Simulation summary

At the DFT-HSE06 level, Mg6ZnHgSe6Te2 (Cm) shows a calculated Eg of 2.22 eV.
According to N12-SX, the (110) facet of MgCuP (F-43m) (8.2 Å film) has a calculated Eg of 1.22 eV.
According to DFT-HSE06, a slab model of the (101) surface of Nb2Pt (about 12 Å thick, with Hf for the outermost Nb) has a calculated Eg of 0.00 eV.
At the DFT-PBEsol level, the (101) facet of scheelite ZrGeO4 (8.8 Å film) shows a calculated Eg of 3.33 eV.
According to DFT-HSE06, Mn2Pt10AsP (I4/mmm) has a calculated Eg of 0.00 eV.
At the r2SCAN+rVV10 level, the (10-11) surface of Mo3N2 (R-3m) (7.3 Å film) shows a calculated Eg of 0.00 eV.
At the DFT-r2SCAN level, Al5NP4 (Imm2) shows a calculated Eg of 0.89 eV.
According to DFT-HSE06, the (110) facet of TiV4Pt5 (P4/mmm) (3.8 Å film) has a calculated Eg of 0.00 eV.
At the HSE06+D3(BJ) level, a sheet of HfSeTe (C2/m) (3 layers) shows a calculated Eg of 0.42 eV.
At the DFT-HSE06 level, BaI4 (P-1) shows a calculated Eg of 2.45 eV.
At the HSEsol+SOC level, Mg3Y3Au2Ag (P-62m) shows a calculated Eg of 0.00 eV.
At the BEEF-vdW level, a slab model of the (100) surface of Pt2Pd2Sn (about 9 Å thick ({100} on the underlying tetragonal axes), with Ni for the outermost Pd) shows a calculated Eg of 0.00 eV.
At the WC level, TiV2Mn (Immm) shows a calculated Eg of 0.00 eV.
At the DFT-HSE06 level, the (110) facet of Ta2AuAl (P4/mmm) (8.1 Å film) shows a calculated Eg of 0.00 eV.
At the DFT-HSE06 level, Cs5KH4F2 (C2/m) shows a calculated Eg of 3.86 eV.
According to DFT-r2SCAN, the (010) facet of CdZn3S2Se2 (Cm) (7.9 Å film) has a calculated Eg of 2.43 eV.
At the SOGGA level, a slab model of the (010) surface of La2YRhPd2Sn3 (about 13 Å thick ({10-10} on the underlying hexagonal axes)) shows a calculated Eg of 0.00 eV.
At the TASK level, the (100) surface of CaWO4 (I41/amd) (3.7 Å film) shows a calculated Eg of 6.08 eV.
According to DFT-HSE06, PdTa2Te6 (C2/m) has a calculated Eg of 0.00 eV.
According to DD-r2SCANH, Zn2SiF8 (C2/m) has a calculated Eg of 10.48 eV.
At the DFT-HSE06 level, the (100) facet of YPd5Al2 (I4/mmm) (4.1 Å film) shows a calculated Eg of 0.00 eV.
At the B3LYP level, Cs4Au4I7Br5 (Cmm2) (remark: doubtful: the cells may differ in a second way, such as a distortion that only some of them made, so their differences needn't come from the stated change) shows a calculated Eg of 1.11 eV.
According to r2SCAN+D3(BJ)+SOC, the (110) facet of LaAu2 (Imma) (9.8 Å film) has a calculated Eg of 0.00 eV.
At the HISS level, the (010) facet of RbAgH2Br4 (I222) (12.1 Å film) shows a calculated Eg of 4.93 eV.